Calculated properties

- a shorted capacitor of polar (Pca21) Hf0.5Zr0.5O2 (001) between Mo(110) electrodes, 8 cation planes thick, ordered alloy, bcc Mo strained to fit the film, abrupt single-domain model, polarization counted from cubic fluorite, with 1/2 O removed for each outermost cation at its top interface, at the top electrode: r2SCAN+rVV10 (remark: this method missed its lab check; includes any change in the interface's bonding) n-type SBH difference between polarization states (away from minus toward the electrode) 0.39 eV, effective interfacial screening length 0.033 angstrom
- shorted MFM stack of RuAl(110)/o-Hf0.5Zr0.5O2(001) (Pca21)/RuAl(110), 8 cation planes thick, ordered alloy, CsCl-type RuAl strained to fit the film, abrupt single-domain model, polarization counted from cubic fluorite, with 1/2 H added for each outermost cation at its top interface, at the top electrode: LDA on r2SCAN+rVV10 geometries (remark: the same calculation in r2SCAN+rVV10 missed its lab check; includes any change in the interface's bonding) n-type SBH difference between polarization states (away from minus toward the electrode) -0.39 eV
- ferroelectric orthorhombic (Pca2_1) Hf0.5Zr0.5O2(111) sandwiched between short-circuited Pt(111) electrodes, 6 cation planes thick, ordered alloy, fcc Pt strained to fit the film, abrupt single-domain model, polarization counted from cubic fluorite, with 1/2 O added and 1/2 H added for each outermost cation at its top interface, at the top electrode: PBEsol on r2SCAN+rVV10 geometries (remark: the same calculation in r2SCAN+rVV10 missed its lab check; an electrode reconstructed; includes any change in the interface's bonding) n-type SBH difference between polarization states (away from minus toward the electrode) 0.13 eV
- short-circuited TiN(111)/Hf0.5Zr0.5O2(001)/TiN(111) capacitor with a polar Pca2_1 film and Ti-terminated electrodes, 8 cation planes thick, ordered alloy, rock-salt TiN strained to fit the film, abrupt single-domain model, polarization counted from cubic fluorite, with Sc in place of all the outermost cations and 1/2 O removed for each outermost cation at its top interface, at the top electrode: r2SCAN+rVV10 (remark: this method missed its lab check; electrons in the film probably pin an interface's barrier; includes any change in the interface's bonding) n-type SBH difference between polarization states (away from minus toward the electrode) 1.62 eV
- a shorted capacitor of polar (Pca21) HfO2 (001) between Ta(110) electrodes, 8 cation planes thick, bcc Ta strained to fit the film, abrupt single-domain model, polarization counted from cubic fluorite: PBEsol with a finer k-mesh on r2SCAN+rVV10 geometries (remark: the same calculation in r2SCAN+rVV10 missed its lab check; includes any change in the interface's bonding) n-type SBH difference between polarization states (away from minus toward the electrode) -0.63 eV
- a shorted capacitor of polar (Pca21) Hf0.5Zr0.5O2 (111) between Rh(111) electrodes, 6 cation planes thick, ordered alloy, fcc Rh strained to fit the film, abrupt single-domain model, polarization counted from cubic fluorite, with 1/2 N added for each outermost cation at its top interface, at the bottom electrode: LDA on r2SCAN+rVV10 geometries (remark: the same calculation in r2SCAN+rVV10 missed its lab check; includes any change in the interface's bonding) n-type SBH difference between polarization states (away from minus toward the electrode) -0.05 eV
- a shorted capacitor of wurtzite Al0.67Sc0.33N (0001) on Mo(110) and under Al(111), 8 cation planes thick, ordered alloy with zigzag chains of the rarer cation, bcc Mo and fcc Al strained to fit the film, abrupt single-domain model, at the top electrode: TASK on r2SCAN+rVV10 geometries (remark: the same calculation in r2SCAN+rVV10 missed its lab check; an electrode reconstructed; includes any change in the interface's bonding) n-type SBH difference between polarization states (away from minus toward the electrode) -0.16 eV
- capacitor at V = 0 (film: wurtzite ZnO (0001), both electrodes: HfN (111) with Hf termination), 8-cation-layer monodomain film, rock-salt HfN electrodes strained to match it: PBEsol with a finer k-mesh on r2SCAN+rVV10 geometries (remark: the same calculation in r2SCAN+rVV10 missed its lab check; an interface reacted; sensitive to the k-mesh; a band edge is near the Fermi level in r2SCAN+rVV10, so carriers may spill into the film; includes any change in the interface's bonding) n-type SBH difference between polarization states (away from minus toward the electrode) -0.07 eV
- short-circuited Pt(111)/wurtzite Al0.67Sc0.33N(0001)/Pt(111) capacitor, 8 cation planes thick, ordered alloy with zigzag chains of the rarer cation, fcc Pt strained to fit the film, abrupt single-domain model, with Hf in place of all the outermost cations at its top interface, at the top electrode: TASK on r2SCAN+rVV10 geometries (remark: the same calculation in r2SCAN+rVV10 missed its lab check; includes any change in the interface's bonding) n-type SBH difference between polarization states (away from minus toward the electrode) 1.73 eV
- a shorted capacitor of wurtzite Al0.86B0.14N (0001) between Cu(111) electrodes, 8 cation planes thick, ordered alloy with zigzag chains of the rarer cation, fcc Cu strained to fit the film, abrupt single-domain model: r2SCAN+rVV10 (remark: this method missed its lab check; the electrode is strained by up to 6.1%; includes any change in the interface's bonding) n-type SBH difference between polarization states (away from minus toward the electrode) 0.61 eV, effective interfacial screening length 0.020 angstrom
- a shorted capacitor of wurtzite AlN (0001) between Ti-ended TiN(111) electrodes, 8 cation planes thick, rock-salt TiN strained to fit the film, abrupt single-domain model, with 2/3 N added for each outermost cation at its top interface, at the top electrode: LDA on r2SCAN+rVV10 geometries (remark: the same calculation in r2SCAN+rVV10 missed its lab check; an electrode reconstructed; includes any change in the interface's bonding) n-type SBH difference between polarization states (away from minus toward the electrode) 0.11 eV